DFT results

- V2TeSe3 (P-6m2): r2SCAN+rVV10 formation energy -0.7 eV per atom
- Fe5Ni2Pt (I4/mmm): DFT (r2SCAN) interband ε2 (3 eV) 16, interband ε2 (5 eV) 6.3
- C8H8DyNO9 (P-1): r2SCAN+rVV10 bulk modulus 34 GPa